First-principles data

We ran r2SCAN+rVV10 on the etch step H2O2(g) → H2O (near the surface, with no covalent bond to it) + O (on a further Si and a further Si), with the surface's Si-Si parted (the first reaction of H2O2 near the Si-Ge back bond of (*Ge)2(*GeH)SiH) on Si₀.₅Ge₀.₅(100)(2×1) with two H per dimer (one on each atom) (near the site: one Ge that starts bonded to Si at 2.39, Si at 2.40, Si at 2.44 and Ge at 2.45 Å, 1.22 nm² cell) (remark: one random arrangement of the alloy) and found that its TS bond distance of the O–O bond cleaved in the reaction is 1.74 Å and its lower bound on the imaginary frequency of the transition state is 409 cm⁻¹.